Computed values

Task: estimate the BLYP result for penroseite (nickel diselenide) (remark: in its own antiferromagnetic order).
Answer: net magnetic moment 0.00 μB/atom

Task: estimate the r2SCAN + SOC result for Sb8Te9 (space group R-3m, #166) (remark: The undoped crystal's own electrons and holes change the coefficient by 10 μV/K or more up to 10¹⁹ per cm³ at 300 K, up to 10²⁰ at 600 K and up to 10²⁰ at 900 K, and the second set's often at heavier doping and lower temperature too. Those values, of which some even have their sign reversed, hang on the overlap, and on giving electrons and holes the same relaxation time. r2SCAN can close a real gap. HSE06 gives these bands no gap).
Answer: undoped Seebeck coefficient (a, 600 K) 15 μV/K, undoped Seebeck coefficient (a, 900 K) -8 μV/K and undoped Seebeck coefficient (c, 300 K) 134 μV/K